DFT results

| formula | space group | case | method | remark | result |
|---|---|---|---|---|---|
| GaBPAs | R3m | point defect Ge_As, 1/7 substitution | MS2 | - | DOS within ~0.4 eV of EF 0.108 states/eV per atom |
| EuAg₃Au₂ | Cmmm | - | DFT (PBE) | doubtful | DOS within ~0.4 eV of EF 0.928 states/eV per atom; spin polarization P close to the Fermi level 56.82 % |
| Si₇C₅Ge₂ | P1 | neutral point defect V_Si (site 7 of 7), 28-atom simulation cell | DFT (PBE) | - | DOS within ~0.4 eV of EF 0.145 states/eV per atom |
| rock salt vanadium monocarbide | Fm-3m | point defect Ti_V, 1/16 substitution | optB88-vdW | - | DOS within ~0.4 eV of EF 0.567 states/eV per atom |
| TaWSe₄ | P-6m2 | neutral point defect V_Se (next to 3 Ta), 24-atom simulation cell | r²SCAN+rVV10 | doubtful | DOS within ~0.4 eV of EF 0.320 states/eV per atom |
| LiAlPI | R3m | - | DFT-LDA | doubtful: the average over energy may be far from the value at the Fermi level itself, and can even change the other way | DOS within ~0.4 eV of EF 0.218 states/eV per atom |
| Hf₃CN₂ | P2/m | - | rSCAN | - | DOS within ~0.4 eV of EF 0.244 states/eV per atom |
| face-centered cubic elemental silver | - | point defect Mn_Ag, 1/27 substitution | DFT (PBE) | doubtful: the k-mesh, or the interpolation on it, may be too coarse | DOS within ~0.4 eV of EF 0.290 states/eV per atom; spin polarization P close to the Fermi level -6.04 % |
| Ti₂AlN MAX phase | - | neutral point defect V_Ti, 32-atom simulation cell | DFT-LDA | - | DOS within ~0.4 eV of EF 0.443 states/eV per atom |
| LaPtGa | P-62m | - | DFT (PBEsol) | - | DOS within ~0.4 eV of EF 0.590 states/eV per atom |
| Ag₃In₄Bi | Pm | - | r²SCAN+rVV10 | - | DOS within ~0.4 eV of EF 0.354 states/eV per atom |
| ZrWAl6 | C2/m | Sn substituting for Al (next to 8 Al, 2 W and 2 Zr), under +1% of biaxial strain in the (001) plane ({101} on the underlying tetragonal axes), 5.56% Sn | DFT-LDA | - | DOS within ~0.4 eV of EF 0.304 states/eV per atom |
| ScS | Immm | Zr substituting for Sc, under -0.75% of biaxial strain in the (110) plane, 12.5% Zr | DFT-LDA | - | DOS within ~0.4 eV of EF 0.511 states/eV per atom |
| Ni₃PtSi₄ | Pm | - | optB88-vdW | - | DOS within ~0.4 eV of EF 0.294 states/eV per atom |
| MgCuAl₂ | Cmcm | - | DFT (PBE) | - | DOS within ~0.4 eV of EF 0.267 states/eV per atom |
| Ti₄Si₃Ge | Fmmm | point defect As_Si (next to 2 Ge, 2 Si and 8 Ti), dopant: As, 16.7% | r2SCAN meta-GGA | - | DOS within ~0.4 eV of EF 0.550 states/eV per atom |
| CsCl-type ScCu | - | - | DFT (PBE) | - | DOS within ~0.4 eV of EF 0.840 states/eV per atom |
| GeSi2C2Sn | P3m1 | B substituting for C (next to 4 Si), 1 in 8 | r2SCAN meta-GGA | - | DOS within ~0.4 eV of EF 0.067 states/eV per atom |
| MnFe₃ | P4/mmm | (001) biaxial strain, ε∥ = +1% | DFT-LDA | doubtful | DOS within ~0.4 eV of EF 1.576 states/eV per atom |
| HfWIr2O8 | Pmmm | - | DFT (PBE) | - | DOS within ~0.4 eV of EF 0.402 states/eV per atom |
| HfNbCN | R3m | neutral point defect V_Hf, 28-atom simulation cell | r2SCAN meta-GGA | - | DOS within ~0.4 eV of EF 0.239 states/eV per atom |
| Zr₄WC₅ | R-3m | neutral point defect W_Zr (site 1 of 2), 30-atom simulation cell | WC | - | DOS within ~0.4 eV of EF 0.253 states/eV per atom |
| 2H-tantalum(IV) sulfide | - | point defect Cl_S, dopant: Cl, 2.78% | PBE+D3(BJ) | - | DOS within ~0.4 eV of EF 0.577 states/eV per atom |
| CrNbSe4 | - | sheet | DFT (PBEsol) | - | DOS within ~0.4 eV of EF 0.436 states/eV per atom; spin polarization P close to the Fermi level 6.79 %; largest single-site spin moment (m_max) 2.246 μ_B |
| SnTe2 | - | sheet | r2SCAN meta-GGA | - | DOS within ~0.4 eV of EF 0.370 states/eV per atom |
| Ta₂W₂GeSi₇ | Cm | neutral point defect Nᵢ, 36-atom simulation cell | r2SCAN meta-GGA | - | DOS within ~0.4 eV of EF 0.239 states/eV per atom |
| Si₄GeC₃ | P-43m | point defect Al_Si, dopant: Al, 25% | GFN1-xTB (tight binding) | doubtful: the average over energy may be far from the value at the Fermi level itself, and can even change the other way | DOS within ~0.4 eV of EF 0.345 states/eV per atom |
| Mg₃ZnSe₃S | P4/mmm | - | PW91 | doubtful | DOS within ~0.4 eV of EF 0.050 states/eV per atom |
| Ca₂Si₃C | R32 | point defect P_C, 1/4 substitution | DFT (PBE) | - | DOS within ~0.4 eV of EF 0.312 states/eV per atom |
| famatinite Cu₃SbS₄ | I-42m | neutral point defect V_Cu (site 1 of 2), 32-atom simulation cell | rev-vdW-DF2 | - | DOS within ~0.4 eV of EF 0.293 states/eV per atom |
| ZrWC | P3m1 | point defect Hf_Zr, 1/9 substitution | revTPSS | - | DOS within ~0.4 eV of EF 0.545 states/eV per atom |
| MnVO₄ | Cmmm | point defect Ti_V, dopant: Ti, 25% | DFT (PBE) | doubtful | DOS within ~0.4 eV of EF 0.312 states/eV per atom; spin polarization P close to the Fermi level 11.43 % |